First-principles data

When the band of the O-H stretch of weakly hydrogen-bonded OH bonded to Hf and Si (one mode per cell) at the reacting site after the step O-HfCl3* + H → O-HfCl2* + HCl (earlier: HfCl4 binds at O-H and loses Cl as HCl) on α-cristobalite SiO2(101) with 4.9 single silanols per nm² (1.6 nm² cell) is calculated with r²SCAN+rVV10 (remark: such values missed their lab check in r2SCAN+rVV10; the product may have lower forms), the wave number (harmonic) is 3593 1/cm and the harmonic wavenumber after deuteration (H → D) is 2618 1/cm. We ran PBEsol on the band of the bend of CH bonded to two C and Pt (the 4th highest in wavenumber of 4 such; one mode per cell) at the reacting site after the step Pt(MeCp)Me3 → C9H15Pt* + H* (Pt(MeCp)Me3 dissociates at a C-H bond of the ring's methyl) on bare Ir(111) (1.0 nm² cell) (remark: such values missed their lab check in r2SCAN+rVV10; the product may have lower forms) and found that its wave number (harmonic) is 774 1/cm. We ran r²SCAN+rVV10 on the band of the Mo-O stretch of O bonded to Hf and Mo (one mode per cell) at the reacting site after the step MoCl5 → MoCl4* + Cl* on bare monoclinic HfO2(-111) (1.3 nm² cell) (remark: such values missed their lab check in r2SCAN+rVV10; the product may have lower forms) and found that its wave number (harmonic) is 834 1/cm. When the band of the bend of OH bonded to Ga and In (the lower in wavenumber of 2 such; one mode per cell) at the reacting site after the step O-H* + Si(OEt)4 → O-Si(OEt)3* + EtOH on InGaZnO$_4$ (amorphous, surface OH: 6.9 nm⁻²) (1.2 nm² cell) is calculated with rev-vdW-DF2 (remark: such values missed their lab check in r2SCAN+rVV10; one small patch, and a learned potential made the glass; the product may have lower forms; less sure, as it couples to atoms that were held), the wave number (harmonic) is 418 1/cm. When the band of the Mo-Cl stretch of Cl bonded to Mo (one mode per cell) at the reacting site after the step MoO2Cl2 → MoO2Cl* + Cl* on clean (100) surface of copper (1.0 nm² cell) is calculated with rev-vdW-DF2 (remark: such values missed their lab check in r2SCAN+rVV10; the product may have lower forms), the wave number (harmonic) is 404 1/cm. We ran rev-vdW-DF2 on the band of the antisymmetric W-F stretch of F bonded to Ru and W (the higher in wavenumber of 2 such; one mode per cell) at the reacting site before the step WF5* → WF4* + F* (earlier: WF6 dissociates at its bond to F) on clean (0001) surface of ruthenium (1.0 nm² cell) (remark: such values missed their lab check in r2SCAN+rVV10) and found that its wave number (harmonic) is 465 1/cm. When the band of the wag of NH2 bonded to Mo and N (one mode per cell) at the reacting site after the step N2H4 → NHNH2* + H* (N2H4 dissociates at a bond to H) on half a monolayer of O in threefold-hollow sites on Mo(110), 2×1 (1.1 nm² cell) is calculated with PBEsol (remark: such values missed their lab check in r2SCAN+rVV10; the product may have lower forms), the wave number (harmonic) is 1076 1/cm. We ran PBEsol on the band of the symmetric C-H stretch of CH3 bonded to C (3 modes per cell) at the reacting site after the step Si-H* + Hf(NEtMe)4 → Si-Hf(NEtMe)3* + HNEtMe on Si0.5Ge0.5(100)-(2×1), with one H on each dimer atom (1.2 nm² cell) (remark: one random arrangement of the alloy; the product may have lower forms) and found that its intensity-weighted ⟨ν̃_harm⟩ is 2950 1/cm. When a loss peak (mostly the Si-H stretch of SiH bonded to two Si and Sn) in the infrared difference spectrum (after less before, reacting groups only, field normal to the surface, 20 cm-1 line width) of the step H* + H* → H2(g) (at the two atoms of one dimer (Si-H and Sn-H)) on otherwise unpassivated Si(001)-2×1 surface (2.4 nm² cell) is calculated with r²SCAN+rVV10 (remark: the product may have lower forms), the wave number (harmonic) is 2166 1/cm. When the band of the Ge-O stretch of OH bonded to Ge (4 modes per cell) at the reacting site before the step O-H* + HfCl4 → O-HfCl3* + HCl on Ge(100)-(2×1), with one OH and one H on each dimer, and every OH on the same side of the row (1.3 nm² cell) is calculated with r²SCAN+rVV10, the intensity-weighted ⟨ν̃_harm⟩ is 659 1/cm and the harmonic wavenumber after deuteration (H → D) is 645 1/cm. When N on O's site next to Si on Zr's site in monoclinic ZrO2 (P21/c) (charge -1, at a 4-fold site of O, C1 symmetry, local vibrational mode: the highest of 3, mainly a stretch of O-Si) is calculated with PBEsol at r²SCAN's lattice (remark: its lab check passed, but had no case like this), the wave number within the harmonic approximation is 838 1/cm. We ran PBEsol on the band of the rock of CH3 bonded to Al (mixed with the bend of OH bonded to two Al; antisymmetric Al-C stretch of CH3 bonded to Al; the 3rd highest in wavenumber of 3 such; 7 modes per cell) at the reacting site after the step O-SiMe3* + Al2Me6 → O-Al2Me5* + SiMe4 (earlier: SiMe3(NMe2) binds at O-H and loses NMe2 as HNMe2) on hydroxylated (0001) surface of α-Al$_2$O$_3$ at a bridging OH coverage of 15.3 nm⁻² (1.4 nm² cell) (remark: such values missed their lab check in r2SCAN+rVV10; the product may have lower forms; less sure, as it couples to atoms that were held) and found that its intensity-weighted ⟨ν̃_harm⟩ is 618 1/cm. We ran RPBE at r²SCAN's lattice on the nitrogen–yttrium complex (N$_\text{i}$–Y$_\text{Al}$) in aluminum nitride (AlN) (charge -1, Cs symmetry, local vibrational mode: the highest of 2) and found that its wave number within the harmonic approximation is 1112 1/cm. When Be on Ga's site next to Ga on Sb's site in zinc-blende GaSb (F-43m) (charge -1, C3v symmetry, local vibrational mode: the highest of 2 found about its light atoms, 2-fold degenerate) is calculated with PBEsol at r²SCAN's lattice, the harmonic vibrational frequency (64-site supercell, single k-point) is 483 1/cm. We ran r2SCAN on the magnesium–gallium complex (Mg$_\text{Si}$–Ga$_\text{Si}$) in 4H-silicon carbide (P6$_3$mc) (4H polytype, charge 0, Cs symmetry, local vibrational mode: the 3rd highest of 3, mostly of atoms other than the defect's Mg, in a phonon gap) (remark: its lab check passed, but had no case like this) and found that its wave number within the harmonic approximation is 648 1/cm and its harmonic wavenumber ν̃ of the ²⁶Mg-labelled defect (²⁶Mg replacing ²⁴Mg) is 647 1/cm. We ran r²SCAN+rVV10 on the band of the rock of NH2 bonded to Si (3 modes per cell) at the reacting site after the step N-H* + SiMe3(NMe2) → N-SiMe2(NMe2)* + CH4 on β-Si3N4(0001) with 6.0 NH2 and 6.0 NH per nm² (1.5 nm² cell) (remark: such values missed their lab check in r2SCAN+rVV10; the product may have lower forms) and found that its intensity-weighted ⟨ν̃_harm⟩ is 895 1/cm and its harmonic wavenumber after deuteration (H → D) is 720 1/cm. When the vacancy–nitrogen complex (Vac$_\text{Se}$–N$_\text{Se}$) in 2H-tungsten diselenide (P6$_3$/mmc) (2H polytype, at the measured lattice, charge 0, C1 but nearly C3v symmetry, local vibrational mode: the highest of 3, mainly a stretch of W-N) is calculated with PBEsol, the wave number within the harmonic approximation is 690 1/cm. We ran r²SCAN+rVV10 on the band of the Mo-O stretch of O bonded to two Ga and Mo (mixed with the Ga-O stretch of O bonded to two Ga and Mo; skeletal bend at Ga bonded to five O; one mode per cell) at the reacting site after the step MoO2Cl2 → MoO2Cl* + Cl* on Ga$_2$O$_3$(010) (β phase, clean surface) (1.4 nm² cell) (remark: such values missed their lab check in r2SCAN+rVV10; other bonds also changed, which the equation doesn't show; the product may have lower forms) and found that its wave number (harmonic) is 669 1/cm. We ran RPBE at r²SCAN's lattice on phosphorus on the indium site in indium(III) phosphide (InP) (charge 0, C3v symmetry, local vibrational mode: the 2nd highest of 6, mostly of atoms other than the defect's P, 2-fold degenerate, in a phonon gap) (remark: its lab check passed, but had no case like this) and found that its harmonic vibrational frequency (64-site supercell, single k-point) is 283 1/cm. We ran r2SCAN on Al on La's site next to N on O's site in hexagonal La2O3 (P-3m1) (charge +2, at a 4-fold site of O, C1 symmetry, local vibrational mode: the highest of 5, mainly a stretch of O-N) (remark: its lab check passed, but had no case like this) and found that its wave number within the harmonic approximation is 1031 1/cm, its localised-mode wavenumber in the harmonic approximation for ¹⁵N rather than ¹⁴N on the defect's N site is 1012 1/cm and its harmonic LVM frequency with one ¹⁶O located 1.38 Å from the defect N replaced by ¹⁸O is 1005 1/cm. We ran r2SCAN on the scandium–boron complex (Sc$_\text{Ga}$–B$_\text{Ga}$) in gallium(III) nitride (GaN) (charge +1, Cs symmetry, local vibrational mode: the 8th highest of 8, in a phonon gap) (remark: its lab check passed, but had no case like this) and found that its wave number within the harmonic approximation is 424 1/cm and its harmonic vibrational frequency with the defect's ¹¹B replaced by ¹⁰B is 428 1/cm. When the band of the O-H stretch of weakly hydrogen-bonded OH bonded to Hf and three Mg (the higher in wavenumber of 2 such; one mode per cell) at the reacting site after the step O-H* + Hf(NMe2)4 → O-Hf(NMe2)3* + HNMe2 on hydroxylated MgO(111), with 13.1 bridging OH per nm² (0.9 nm² cell) is calculated with PBEsol (remark: such values missed their lab check in r2SCAN+rVV10; the product may have lower forms), the wave number (harmonic) is 3632 1/cm.